First-principles data

When ordered PtSi0.75Ge0.25 in No. 6 (-3% uniaxial strain along [001]) is calculated with DFT (PBEsol), the average DOS within approximately ±0.2 eV of the Fermi level is 0.231 states/eV per atom, the ΔE vs. the undeformed cell is 7.813 meV/atom and the uniaxial stress (+ tensile, − compressive) is -5.419 GPa.
When ScTiAuGa in P4mm is calculated with r2SCAN meta-GGA, the average DOS within approximately ±0.2 eV of the Fermi level is 0.835 states/eV per atom, the mean Fermi velocity ⟨v_F⟩ is 3.052 10⁵ m/s, the direction-averaged Drude plasma frequency is 3.865 eV, the ħω_p,ab is 4.144 eV, the c-axis unscreened plasma energy is 3.238 eV and the mean ρ_0 × λ over crystal directions is 12.24 10⁻¹⁶ Ω m².
When L12 InPt3 in No. 221 is calculated with LDA (VWN)+SOC, the average DOS within approximately ±0.2 eV of the Fermi level is 0.728 states/eV per atom and the mean Fermi velocity ⟨v_F⟩ is 3.375 10⁵ m/s.
When CoTi2 in No. 139 is calculated with DFT-LDA, the average DOS within approximately ±0.2 eV of the Fermi level is 1.035 states/eV per atom, the mean Fermi velocity ⟨v_F⟩ is 2.479 10⁵ m/s and the maximum atom-resolved spin moment is 0.000 μ_B.
We ran r2SCAN meta-GGA on PdCo8 in I4/mmm (+3% biaxial strain in the (001) plane, other dimensions held) and found that its average DOS within approximately ±0.2 eV of the Fermi level is 0.724 states/eV per atom, its spin polarisation near the Fermi level is -61.47 %, its maximum atom-resolved spin moment is 2.027 μ_B, its ΔE vs. the undeformed cell is 24.32 meV/atom and its direction-averaged in-plane stress σ_ip (positive for tension) is 10.69 GPa.
When InAg2 in No. 15 is calculated with DFT-LDA, the average DOS within approximately ±0.2 eV of the Fermi level is 0.296 states/eV per atom.
We ran rev-vdW-DF2 on RuSrSi3 in No. 107 (on the lattice of SrRuGe3) and found that its average DOS within approximately ±0.2 eV of the Fermi level is 0.579 states/eV per atom.
When MoNbN in No. 129 is calculated with optB88-vdW, the average DOS within approximately ±0.2 eV of the Fermi level is 0.321 states/eV per atom.
We ran DFT (PBEsol) on InZr8 in No. 139 (on the lattice of Ti8In) and found that its average DOS within approximately ±0.2 eV of the Fermi level is 0.829 states/eV per atom.
We ran r2SCAN meta-GGA on SnGaYAg in No. 47 (on the lattice of MgYGaSn) and found that its average DOS within approximately ±0.2 eV of the Fermi level is 0.366 states/eV per atom, its mean Fermi velocity ⟨v_F⟩ is 7.870 10⁵ m/s, its direction-averaged Drude plasma frequency is 5.680 eV and its mean ρ_0 × λ over crystal directions is 13.84 10⁻¹⁶ Ω m².
We ran HSE06 hybrid DFT on ZnAgAu2Zr2Mg2 in No. 115 and found that its average DOS within approximately ±0.2 eV of the Fermi level is 0.232 states/eV per atom.
When GaBa2Si3 in No. 25 is calculated with mBEEF, the average DOS within approximately ±0.2 eV of the Fermi level is 0.430 states/eV per atom.
We ran r2SCAN meta-GGA on ZnLaSi in No. 109 and found that its average DOS within approximately ±0.2 eV of the Fermi level is 0.659 states/eV per atom, its direction-averaged Drude plasma frequency is 3.105 eV, its ħω_p,ab is 3.193 eV, its c-axis unscreened plasma energy is 2.921 eV, its mean ρ_0 × λ over crystal directions is 18.74 10⁻¹⁶ Ω m² and its ab-plane ρ × λ is 17.58 10⁻¹⁶ Ω m².
When Ga2Cu2MgSr in No. 164 (on the lattice of SrMgAu2Ga2) is calculated with optB88-vdW, the average DOS within approximately ±0.2 eV of the Fermi level is 0.412 states/eV per atom.
We ran PBEsol+SOC on Al2PtTi in No. 225 and found that its average DOS within approximately ±0.2 eV of the Fermi level is 0.718 states/eV per atom, its maximum atom-resolved spin moment is 1.338 μ_B and its maximum magnitude of the site-projected orbital moment is 0.025 μ_B.
We ran optPBE-vdW on Mo2PtRh in I4/mmm and found that its average DOS within approximately ±0.2 eV of the Fermi level is 0.786 states/eV per atom and its mean Fermi velocity ⟨v_F⟩ is 4.706 10⁵ m/s.
We ran r2SCAN meta-GGA on NiCoLaAs2 in No. 119 (-2% uniaxial strain along [001]) (remark: doubtful: it relaxed to a cell whose proportions differ from the given one's by over 8%) and found that its average DOS within approximately ±0.2 eV of the Fermi level is 0.446 states/eV per atom, its spin polarisation near the Fermi level is -1.83 %, its maximum atom-resolved spin moment is 1.427 μ_B, its ΔE vs. the undeformed cell is 1.250 meV/atom and its uniaxial stress (+ tensile, − compressive) is -1.194 GPa.
We ran SG4 on In3Se2S2 in No. 12 (-3% biaxial strain in the (001) plane) and found that its average DOS within approximately ±0.2 eV of the Fermi level is 0.192 states/eV per atom.
We ran mTASK on TaBrCl in No. 156 and found that its average DOS within approximately ±0.2 eV of the Fermi level is 0.350 states/eV per atom and its mean Fermi velocity ⟨v_F⟩ is 6.344 10⁵ m/s.
When CuAlSn2O6 in R3 is calculated with r2SCAN+rVV10 (remark: doubtful: the average over energy may be far from the value at the Fermi level itself, and can even change the other way), the average DOS within approximately ±0.2 eV of the Fermi level is 0.644 states/eV per atom.
When full-Heusler AlCo2Cr (-1% biaxial strain in the (001) plane) is calculated with HSE06 hybrid DFT, the average DOS within approximately ±0.2 eV of the Fermi level is 0.283 states/eV per atom, the spin polarisation near the Fermi level is 86.62 %, the maximum atom-resolved spin moment is 1.253 μ_B, the ΔE vs. the undeformed cell is 1.867 meV/atom and the direction-averaged in-plane stress σ_ip (positive for tension) is -2.770 GPa.
We ran DFT-LDA on In4CuNi in No. 123 and found that its average DOS within approximately ±0.2 eV of the Fermi level is 0.362 states/eV per atom.
We ran LDA (VWN) on delta-Ni3Nb (-1.6% biaxial strain in the (010) plane) and found that its average DOS within approximately ±0.2 eV of the Fermi level is 0.659 states/eV per atom.
When Hf3S2Se3Te in No. 156 (-2.4% biaxial strain in the (0001) plane) is calculated with optB88-vdW, the average DOS within approximately ±0.2 eV of the Fermi level is 0.177 states/eV per atom.
We ran HSE06 hybrid DFT on Zn2BaAs2 in No. 123 (remark: doubtful) and found that its average DOS within approximately ±0.2 eV of the Fermi level is 0.199 states/eV per atom.
We ran vdW-DF3-opt2 on ordered BaSn0.5Ge0.5 in No. 38 (+2.25% biaxial strain in the (001) plane) and found that its average DOS within approximately ±0.2 eV of the Fermi level is 0.357 states/eV per atom and its mean Fermi velocity ⟨v_F⟩ is 3.213 10⁵ m/s.
We ran r2SCAN meta-GGA on Sc4Ga2N in I4/mmm (on the lattice of Y4Ga2N) and found that its average DOS within approximately ±0.2 eV of the Fermi level is 0.615 states/eV per atom.
We ran DFT-LDA on Mg2Pb3 in R-3m (+1.2% shear strain between [0001] and [11-20]) and found that its average DOS within approximately ±0.2 eV of the Fermi level is 0.473 states/eV per atom, its ΔE vs. the undeformed cell is -0.279 meV/atom and its tangential stress is -0.077 GPa.
When SnHf2Sb3 in No. 115 (+2.25% biaxial strain in the (100) plane, other dimensions held) is calculated with AM05, the average DOS within approximately ±0.2 eV of the Fermi level is 0.411 states/eV per atom.
We ran HSE06 hybrid DFT on AlNi4Y in No. 65 and found that its average DOS within approximately ±0.2 eV of the Fermi level is 0.329 states/eV per atom, its modulus of rigidity (Hill average) is 66.50 GPa, its Hill-averaged Young's modulus is 172.9 GPa, its ν_VRH is 0.300, its longitudinal sound velocity v_l (polycrystalline) is 5.761 km/s and its v_t (polycrystal) is 3.080 km/s.
We ran HSE06 hybrid DFT on TiTaNbAl5 in P4/mmm and found that its average DOS within approximately ±0.2 eV of the Fermi level is 0.221 states/eV per atom, its modulus of rigidity (Hill average) is 84.04 GPa, its Hill-averaged Young's modulus is 208.5 GPa, its C11 is 207.4 GPa, its C12 is 141.8 GPa and its C13 is 65.70 GPa.
When SrSc2In3 in P4/mmm is calculated with TM, the average DOS within approximately ±0.2 eV of the Fermi level is 0.723 states/eV per atom.